compound & case & method & remark & reaction energy of the ligand's uptake [eV] \\
\hline
amorphous-phase Al$_{2}$O$_{3}$, θ(F) = 7.2 nm⁻² & reaction AlCl* + F* + SiCl4(g) → AlCl2* + SiFCl3(g) at a top Al atom (originally bonded to 2 O and 2 F), lateral cell area of 1.11 nm² & HSE06-D3(BJ)//r²SCAN+rVV10 & not checked against measurements; a state may be metastable; one patch of a glass that a learned potential made; the surface is metastable, as it has a lower form & -0.21 \\
amorphous AlOF & reaction Al* + F* + HBr(g) → AlBr* + HF(g) at a top Al atom (originally bonded to 4 F and 2 O), in a rebuilt form of the surface, 1.39 nm² cell & rev-vdW-DF2//r²SCAN+rVV10 & not checked against measurements; one site of one small amorphous model & 0.26 \\
($\bar{1}$11) surface of β-ZrF$_{4}$ & reaction Zr(HCOO)* + F* + HCOOH(g) → Zr(HCOO)2* + HF(g) at a top Zr atom (originally bonded to 6 F), lateral cell area of 1.80 nm² & r²SCAN+rVV10 & not checked against measurements & 0.02 \\
fluorinated wurtzite ZnO(10-10), with 11.9 F per nm² & reaction Zn* + F* + SiI4(g) → ZnI* + SiFI3(g) at a top Zn atom (originally bonded to 4 F and 1 O), 1.34 nm² cell & r²SCAN+rVV10 & not checked against measurements; the surface is metastable, as it has a lower form & -1.46 \\
NiCl$_{2}$ (10$\bar{1}$4) surface & reaction Ni(C2H5)* + Cl* + C2H6(g) → Ni(C2H5)2* + HCl(g) at a top Ni atom (originally bonded to 5 Cl), lateral cell area of 1.44 nm² & RPBE//r²SCAN+rVV10 & not checked against measurements; another spin state is close in energy; includes a rearrangement of the surface; its electronic state is in doubt & 1.08 \\
bare monoclinic HfO2(-111) & reaction Hf(OiPr)2* + iPrOH(g) → Hf(OiPr)3* + H* (on O) at a top Hf atom (originally bonded to 6 O), 1.31 nm² cell & RPBE//r²SCAN+rVV10 & not checked against measurements; a state may be metastable; crowded by its periodic images & 0.76 \\
F-terminated bixbyite In$_{2}$O$_{3}$(111) (3.4 F nm⁻²) & reaction In* + F* + CH3OH(g) → In(OCH3)* + HF(g) at a top In atom (originally bonded to 3 O and 3 F), lateral cell area of 1.78 nm² & r²SCAN+rVV10 & not checked against measurements & 0.05 \\
uncovered (110) surface of TiO$_{2}$ in the rutile structure & reaction Ti* + Hacac(g) → Ti(acac)* + H* (on O) at a top Ti atom (originally bonded to 5 O), lateral cell area of 1.15 nm² & ωB97M-V//r²SCAN+rVV10 & not checked against measurements; sensitive to the slab's thickness & -2.37 \\
SrF$_{2}$ (111) surface & reaction Sr* + F* + CH3OH(g) → Sr(OCH3)* + HF(g) at a top Sr atom (originally bonded to 7 F), lateral cell area of 1.29 nm² & r²SCAN+rVV10 & not checked against measurements & 0.89 \\
unmodified ($\bar{1}$11) face of monoclinic-phase ZrO$_{2}$ & reaction Zr(Me2amd)2* + H(Me2amd)(g) → Zr(Me2amd)3* + H* (on O) (Me2amd = N,N'-dimethylacetamidinate) at a top Zr atom (originally bonded to 6 O), lateral cell area of 1.33 nm² & RPBE//r²SCAN+rVV10 & not checked against measurements; a state may be metastable; crowded by its periodic images; the last uptake includes an O atom's return to its site & 0.43 \\
bare CuO(111) surface & reaction Cu(hfac)* + Hhfac(g) → Cu(hfac)2* + H* (on O) at a top Cu atom (originally bonded to 3 O), lateral cell area of 1.39 nm² & HSE06-D3(BJ)//r²SCAN+rVV10 & not checked against measurements; a state may be metastable; crowded by its periodic images; r2SCAN+rVV10 distorts this crystal's cell & -0.75 \\
amorphous AlF$_{3}$ & reaction AlI* + F* + HI(g) → AlI2* + HF(g) at a top Al atom (originally bonded to 5 F), lateral cell area of 1.39 nm² & ωB97M-V//r²SCAN+rVV10 & not checked against measurements; one site of one small amorphous model & 0.62 \\
β-Ga$_{2}$O$_{3}$ (010), clean surface & reaction Ga* + Htfac(g) → Ga(tfac)* + H* (on O) (tfac = trifluoroacetylacetonate) at a top Ga atom (originally bonded to 3 O), lateral cell area of 1.37 nm² & RPBE//r²SCAN+rVV10 & not checked against measurements; the surface is metastable, as it has a lower form & -1.64 \\
uncovered (110) surface of SnO$_{2}$ in the rutile structure & reaction Sn(tfac)2* + Htfac(g) → Sn(tfac)3* + H* (on O) (tfac = trifluoroacetylacetonate) at a top Sn atom (originally bonded to 5 O), lateral cell area of 1.29 nm² & ωB97M-V//r²SCAN+rVV10 & not checked against measurements; a state may be metastable; crowded by its periodic images; sensitive to the slab's thickness & -1.08 \\
ScF$_{3}$(100), fivefold site & reaction ScCl* + F* + SiCl4(g) → ScCl2* + SiFCl3(g) at a top Sc atom (originally bonded to 5 F), lateral cell area of 1.62 nm² & r²SCAN+rVV10 & not checked against measurements; a state may be metastable & -0.24 \\
YF$_{3}$ (010) surface & reaction Y(CH3)2* + F* + Al(CH3)3(g) → Y(CH3)3* + AlF(CH3)2(g) at a top Y atom (originally bonded to 8 F), lateral cell area of 1.66 nm² & RPBE//r²SCAN+rVV10 & not checked against measurements & 2.14 \\
HfF$_{4}$(100) slab with one more HfF$_{4}$ unit & reaction HfBr2* + F* + HBr(g) → HfBr3* + HF(g) at the added Hf atom (originally bonded to 6 F), lateral cell area of 1.52 nm² & RPBE//r²SCAN+rVV10 & not checked against measurements & 0.41 \\
(111) surface of β-PbF$_{2}$ & reaction Pb* + F* + CH4(g) → Pb(CH3)* + HF(g) at a top Pb atom (originally bonded to 7 F), lateral cell area of 1.35 nm² & rev-vdW-DF2//r²SCAN+rVV10 & not checked against measurements & 3.08 \\
(100) face of ZnCl$_{2}$ in the δ phase & reaction Zn* + Cl* + H(Me2amd)(g) → Zn(Me2amd)* + HCl(g) (Me2amd = N,N'-dimethylacetamidinate) at a top Zn atom (originally bonded to 4 Cl), lateral cell area of 1.82 nm² & HSE06-D3(BJ)//r²SCAN+rVV10 & not checked against measurements & 0.35 \\
GaF$_{3}$(01$\bar{1}$2), fivefold site & reaction Ga* + F* + H(Me2amd)(g) → Ga(Me2amd)* + HF(g) (Me2amd = N,N'-dimethylacetamidinate) at a top Ga atom (originally bonded to 5 F), lateral cell area of 2.01 nm² & RPBE//r²SCAN+rVV10 & not checked against measurements & -0.29 \\
InF$_{3}$ (01$\bar{1}$2) surface & reaction In* + F* + SiCl4(g) → InCl* + SiFCl3(g) at a top In atom (originally bonded to 6 F), lateral cell area of 1.17 nm² & r²SCAN+rVV10 & not checked against measurements & -0.86 \\
HfF$_{4}$ (100) surface & reaction HfI2* + F* + HI(g) → HfI3* + HF(g) at a top Hf atom (originally bonded to 6 F), lateral cell area of 1.52 nm² & r²SCAN+rVV10 & not checked against measurements; a state may be metastable & 1.00 \\
CoCl$_{2}$(10$\bar{1}$4) slab with one more CoCl$_{2}$ unit & reaction Co* + TMEDA(g) → Co(TMEDA)* (TMEDA = tetramethylethylenediamine) at the added Co atom (originally bonded to 4 Cl), lateral cell area of 1.49 nm² & RPBE//r²SCAN+rVV10 & not checked against measurements; its electronic state is in doubt & -1.07 \\
SnF$_{4}$ (001) surface & reaction Sn(CH3)3* + F* + Al(CH3)3(g) → Sn(CH3)4* + AlF(CH3)2(g) at a top Sn atom (originally bonded to 6 F), lateral cell area of 1.65 nm² & HSE06-D3(BJ)//r²SCAN+rVV10 & not checked against measurements; a state is an ion pair, not a neutral adsorbed molecule; a state may be metastable & -0.87 \\